DFT results

## PtAl, (110) slab, approx. thickness 13 Å, Mn instead of the outermost Al
PBE+rVV10L results
electron work function: 4.75 eV

## Ga3Al2As5 (space group Cm, no. 8)
PBEsol results
remark: doubtful: it relaxed to a cell whose proportions differ from the given one's by over 8%
computed largest energy gap near the Fermi level: 0.754 eV
computed energy separation between the highest filled and lowest empty states: 0.754 eV
expt.: Al0.40Ga0.60As (alloy, F-43m): band gap = 1.92 eV (film, 296 K, band-edge photoluminescence peak energy, composition by AES)

## MgPbO2 (space group P4mm, no. 99), 2D form, 1L
MACE-MPA-0+D3(BJ) (machine-learned potential) results
cleavage energy Ecl: 0.51 J m⁻²

## MgCdCl2Br2 (space group Cm, no. 8), 2D form, 2L
RPBE+D3 results
remark: doubtful
ionisation energy: 7.17 eV

## Ta2NbRu9 (space group Cmmm), Pt substituting for Ru (site 2 of 4), 5.56% Pt
PBEsol results
average DOS within approximately ±0.4 eV of the Fermi level: 1.024 states/eV per atom

## zinc-blende aluminum phosphide (space group F-43m, no. 216)
SevenNet-l3i5 (machine-learned potential) results
bulk elastic modulus: 86 GPa
expt.: bulk modulus = 95 GPa

## NaTaN2 (space group R-3m, no. 166), (11-20)-oriented surface, thickness t = 4.7 Å
PBEsol results
surface energy σ: 2.21 J m⁻²

## orthorhombic tin selenide (space group Pnma, no. 62), 2D form, 2L
optB86b-vdW results
cleavage energy Ecl: 0.57 J m⁻²

## gallium(II) sulfide (space group R3m, no. 160)
LDA results
enthalpy of formation: -0.73 eV atom⁻¹
expt.: GaS (P63/mmc): formation enthalpy = -196 kJ/mol

## Ge7C (space group P3m1), neutral C vacancy, 32-atom cell, C-rich
revTPSS results
remark: doubtful: it includes the strain energy of another functional's geometry
formation energy E_f: -2.09 eV

## Na2PtC2 (space group P-3m1, no. 164)
r²SCAN results
computed direct band gap: 0.502 eV

## Mn3Co3Sn2 (space group Amm2), Ti substituting for Mn (site 1 of 2), 16.7% Ti
PBE results
average DOS within approximately ±0.4 eV of the Fermi level: 1.046 states/eV per atom
spin polarisation in the vicinity of the Fermi level: -34.81 %
total magnetization of the cell: 20.53 μB
maximum spin magnetic moment on a single atom: 2.682 μB

## rock-salt hafnium nitride, tin substitutional on hafnium, Sn doping level: 12.5%
PBEsol results
average DOS within approximately ±0.4 eV of the Fermi level: 0.314 states/eV per atom

## NbAlN2 (space group P-3m1), neutral Nb vacancy, under +2.4% of biaxial strain in the (0001) plane (on the ordered crystal's own axes), 36-atom cell, from the pure elements
r2SCAN+D3(BJ)-ATM+SOC results
remark: doubtful: it includes the strain energy of another functional's geometry
formation energy E_f: 1.69 eV

## TlIn2P3 (space group P3m1, no. 156), (11-20)-oriented surface, thickness t = 6.3 Å
PBEsol results
avg. NN distance rNN: 2.537 Å
height difference between the highest and lowest nuclei in the film: 4.750 Å
shortest interatomic contact: 2.510 Å

## HfTiO4 (space group P21), neutral O vacancy (site 4 of 4), 24-atom cell
PBEsol results
mean radial displacement of the defect's first coordination shell (positive outward): 0.025 Å
maximum atomic displacement in the host lattice: 0.155 Å

## NiCdSn2 (space group P-3m1, no. 164), (10-10)-oriented surface, thickness t = 14.6 Å
vdW-DF2 results
average DOS within approximately ±0.2 eV of the Fermi level: 0.545 states/eV per atom

## WSSe (space group C2/m), sheet, 2 layers
PBE+D3(BJ) results
cleavage energy Ecl: 0.59 J m⁻²

## Y2AlGaO6 (space group R-3, no. 148)
revPBE results
average electron effective mass: 1.78 m_e

## hexagonal close-packed ruthenium
PBEsol results
average DOS within approximately ±0.4 eV of the Fermi level: 0.788 states/eV per atom

## dicalcium germanide (space group Fm-3m, no. 225), neutral interstitial calcium, simulation box of 48 atoms
r²SCAN results
maximum atomic displacement in the host lattice: 0.175 Å

## W4SeTe7 (space group P3m1, no. 156), neutral selenium-on-tellurium antisite (site 6 of 7), simulation box of 36 atoms
rVV10 results
computed largest energy gap near the Fermi level: 0.481 eV
computed energy separation between the highest filled and lowest empty states: 0.481 eV

## TiSnS4 (space group P2/m, no. 10), 2D form, 1L
MACE-MPA-0 (machine-learned potential) results
remark: doubtful: it includes the strain energy of another functional's geometry
enthalpy of formation: -0.76 eV atom⁻¹

## NbW (space group Cmmm), (010) surface, 15.9 Å film
PBE results
average DOS within approximately ±0.2 eV of the Fermi level: 0.807 states/eV per atom